Computed values

InGaZnO4 in the R3m structure with 11.1% Y occupancy of the In positions (dopant density 1.4×10²¹ cm⁻³) (periodically doped crystal, Ga and Zn segregated by layer, neutral dopants, cell held at the pristine r2SCAN size and shape, no spin-orbit interaction) was studied in TASK on r2SCAN geometries (remark: the same calculation in HSE06 missed its lab check), where its theoretical change in the band gap on doping (between the host-like band edges) equals 0.149 eV. Within r2SCAN on HSE06 geometries, the Hf_Al-Hf_Al associate in wurtzite AlN (#186) (charge +1, spin 1/2, about Cs symmetry, nucleus: Al with 4 N at 1.86 to 1.90 Å, 3.15 Å from the atom with the most spin, mean of 2 alike) (remark: the isotropic part lacks core polarization) is found to have an isotropic ²⁷Al hyperfine coupling a of 16.2 MHz and an axial ²⁷Al hyperfine coupling b (A∥ = a + 2b) of 0.89 MHz. Within PBE0-D3(BJ)//ωB97X-D3(BJ), the post-reaction complex for the gas-phase silyl transfer ZrF4 + SiH2Cl2 → Zr(SiHCl2)F3 + HF (spin multiplicity 1) (remark: not checked against measurements) is found to have an enthalpy at 298 K relative to the separated reactants of 146.5 kJ/mol. An O atom (bonded to 1 In and 2 Ga at 1.83 to 2.15 Å) in non-crystalline In-Ga oxide of metal composition In:Ga = 1:2 (pristine structure from quench run 3) was studied in LAK on r2SCAN geometries (remark: such values missed their lab check; a learned potential made the glass), where its quadrupole coupling C_Q of ¹⁷O equals 5.49 MHz. The etch step (*Ge)GeCl3 + H2O(g) → *GeH + GeCl3(OH)(g) (H2O breaking the last Ge-Ge back bond) on Ge(111), with one H on each top Ge atom (1.25 nm² cell) was studied in HSE06-D3(BJ)//r2SCAN+rVV10 with a ωB97M-V cluster correction (remark: r2SCAN+rVV10 missed its lab check on barriers), where its activation barrier (from the adsorbed state) equals 2.57 eV, its transition-state energy (relative to the separated reactants) equals 2.34 eV, its reverse barrier (from the adsorbed products) equals 1.91 eV and its overall barrier (largest rise from any state to a later one, desorption included) equals 2.57 eV. Br on F's site in α-AlF3 (R-3c) was studied in G0W0 from r2SCAN + r2SCAN relaxation energies (remark: an unsure finite-size correction; the host's gap may be too narrow; not converged with the cell's size; not checked against measurements), where its transition level above valence band (+2/+1) equals 3.49 eV. Within r²SCAN, an O atom (neighbours Zn at 1.84 Å (which has 3 O), Zn at 1.89 Å (4 O), In at 2.02 Å (5 O); 3.56 Å from the defect) at an O vacancy (charge 0; the missing O was bonded to 1 In and 3 Zn; nearest metals Zn at 1.7 Å, In at 2.4 Å, Zn at 2.4 Å, Zn at 2.7 Å and Zn at 3.0 Å) in non-crystalline In-Zn oxide of metal composition In:Zn = 1:2 (remark: not checked against measurements; a learned potential made the glass; with the core hole its sign may differ) is found to have an initial-state O 1s binding-energy shift (relative to its element's mean in the defect-free film) of -0.17 eV and an initial-state O 1s binding-energy shift (relative to the same atom without the defect) of -0.45 eV. Within r2SCAN+rVV10, the reaction W-O + HBr → W-Br + H-O of one molecule with one W-O bond in amorphous WO3 (at one 1.7 Å bond picked for a low transition state, with the attacked W bonded to 4 O, and the leaving O to 1 W) (remark: this method missed its lab check on reaction energies; a learned potential made the glass; other bonds change too; its cells are open ones, with large voids; the search is unsure in glasses with a metal; the molecule splits at another bond first; the attacked bond doesn't fully break) is found to have a reaction energy (from the free gas and the empty glass, negative if favourable) of -1.26 eV.